SCAN+rVV10 run on Sn4Hg2SeS2Te3 (Pm) finished: lowest photon energy hν with α ≥ 10 μm⁻¹ = 1.122 eV, power reflection coefficient at 589 nm = 49.44 %, optical constant n at 589 nm = 3.749, imaginary part of the refractive index at 589 nm = 2.666, optical constant n at 193 nm = 1.263, imaginary part of the refractive index at 193 nm = 1.819
BEEF-vdW run on Pb2MoO5 (I4mm) finished: lowest photon energy hν with α ≥ 10 μm⁻¹ = 2.437 eV, power reflection coefficient at 589 nm = 22.00 %, optical constant n at 589 nm = 2.767, imaginary part of the refractive index at 589 nm = 0.000, optical constant n at 193 nm = 2.462, imaginary part of the refractive index at 193 nm = 1.409; vs measured: Pb2MoO5 (C2/m): refractive index 2.226 (mean index)
rMS-RPBEl run on cotunnite HfO2 finished: lowest photon energy hν with α ≥ 10 μm⁻¹ = 5.389 eV, power reflection coefficient at 589 nm = 16.93 %, optical constant n at 589 nm = 2.398, imaginary part of the refractive index at 589 nm = 0.000, optical constant n at 193 nm = 3.316, imaginary part of the refractive index at 193 nm = 0.874; vs measured: HfO2 (phase not stated): refractive index 1.95 (infrared)
PBEsol run on Na2Te2AsPO10 (P1) finished: lowest photon energy hν with α ≥ 10 μm⁻¹ = 3.769 eV, power reflection coefficient at 589 nm = 12.47 %, optical constant n at 589 nm = 2.092, imaginary part of the refractive index at 589 nm = 0.000, optical constant n at 193 nm = 1.699, imaginary part of the refractive index at 193 nm = 1.148
r2SCAN run on SiO2 (P1), Au_Si defect (site 2 of 4), 1 in every 8 substituted finished: lowest photon energy hν with α ≥ 10 μm⁻¹ = 3.439 eV, power reflection coefficient at 589 nm = 7.261 %, optical constant n at 589 nm = 1.734, imaginary part of the refractive index at 589 nm = 0.062, optical constant n at 193 nm = 1.506, imaginary part of the refractive index at 193 nm = 0.097
mBJ run on hexagonal-diamond Ge (P6_3/mmc) finished: lowest photon energy hν with α ≥ 10 μm⁻¹ = 2.075 eV, power reflection coefficient at 589 nm = 41.52 %, optical constant n at 589 nm = 4.564, imaginary part of the refractive index at 589 nm = 0.511, optical constant n at 193 nm = 0.932, imaginary part of the refractive index at 193 nm = 2.619; vs measured: Ge (amorphous): refractive index 4 (long-wavelength limit)
OFR2 run on Ag2CdSiS4 (Pmn21) finished: lowest photon energy hν with α ≥ 10 μm⁻¹ = 2.991 eV, power reflection coefficient at 589 nm = 22.33 %, optical constant n at 589 nm = 2.782, imaginary part of the refractive index at 589 nm = 0.151, optical constant n at 193 nm = 2.164, imaginary part of the refractive index at 193 nm = 1.653
PBEsol run on Mg8Sn2Se5STe4 (Pm) finished: lowest photon energy hν with α ≥ 10 μm⁻¹ = 1.860 eV, power reflection coefficient at 589 nm = 40.64 %, optical constant n at 589 nm = 4.188, imaginary part of the refractive index at 589 nm = 1.143, optical constant n at 193 nm = 1.571, imaginary part of the refractive index at 193 nm = 2.526
MVS run on InTaO4 (I4_1md), V_O⁰ defect (next to 2 In and 1 Ta), supercell of 24 atoms finished: lowest photon energy hν with α ≥ 10 μm⁻¹ = 2.843 eV, power reflection coefficient at 589 nm = 16.03 %, optical constant n at 589 nm = 2.336, imaginary part of the refractive index at 589 nm = 0.000, optical constant n at 193 nm = 2.135, imaginary part of the refractive index at 193 nm = 1.350
PBEsol run on MgPtO3 (R3c) finished: lowest photon energy hν with α ≥ 10 μm⁻¹ = 1.883 eV, power reflection coefficient at 589 nm = 41.39 %, optical constant n at 589 nm = 4.219, imaginary part of the refractive index at 589 nm = 1.248, optical constant n at 193 nm = 1.231, imaginary part of the refractive index at 193 nm = 1.090
rev-vdW-DF2 run on CuCl4 (C2/m) finished: lowest photon energy hν with α ≥ 10 μm⁻¹ = 2.157 eV, power reflection coefficient at 589 nm = 15.27 %, optical constant n at 589 nm = 2.193, imaginary part of the refractive index at 589 nm = 0.398, optical constant n at 193 nm = 2.368, imaginary part of the refractive index at 193 nm = 0.272
r2SCAN run on Lu3ScIn2F14 (Imm2) finished: lowest photon energy hν with α ≥ 10 μm⁻¹ = 4.832 eV, power reflection coefficient at 589 nm = 6.536 %, optical constant n at 589 nm = 1.687, imaginary part of the refractive index at 589 nm = 0.000, optical constant n at 193 nm = 1.125, imaginary part of the refractive index at 193 nm = 0.600